Computed values

## RbHCl2 in I4/mcm
PET-OMat-S+D3(BJ) (machine-learned potential) results
C44: 5.96 GPa
highest Gamma-point phonon wavenumber of the calculated cell: 919.1 cm^-1
ν_VRH: 0.287
isotropic aggregate VP: 3.109 km/s
transverse wave speed cT in a polycrystalline solid: 1.699 km/s
ΘD (elastic): 190.2 K

## trigonal TaTi5C4Si2 in P3m1, no. 156
SevenNet-l3i5 (machine-learned potential) results
C44: 113.9 GPa
ν_VRH: 0.264
isotropic aggregate VP: 7.424 km/s
transverse wave speed cT in a polycrystalline solid: 4.206 km/s
ΘD (elastic): 604.1 K

## tetragonal TaIrNiZn in I-4m2, no. 119
SevenNet-l3i5 (machine-learned potential) results
C44: 59.20 GPa
ν_VRH: 0.397

## cubic CaCdAgIn in F-43m, no. 216
PBEsol results
C44: 34.11 GPa
ν_VRH: 0.348

## cubic CaMgLa2 in Fm-3m, no. 225
PBEsol results
C44: 33.34 GPa
direction-averaged Drude plasma frequency: 3.258 eV
(ρλ)_avg over directions: 18.61 10⁻¹⁶ Ω m²
ν_VRH: 0.265

## SrPdIrGe2 in I-4m2
PET-OMat-S (machine-learned potential) results
C44: 47.62 GPa
ν_VRH: 0.349
isotropic aggregate VP: 3.406 km/s
transverse wave speed cT in a polycrystalline solid: 1.640 km/s
ΘD (elastic): 202.2 K

## tetragonal Hf4CN2 in I-4m2, no. 119
PET-MAD-S 1.6 (machine-learned potential) results
C44: 132.4 GPa
ν_VRH: 0.195
isotropic aggregate VP: 5.409 km/s
transverse wave speed cT in a polycrystalline solid: 3.330 km/s
ΘD (elastic): 459.3 K

## Ti2Zr3S4Se6 in P3m1
r2SCAN+rVV10 results
C44: 11.77 GPa
ν_VRH: 0.221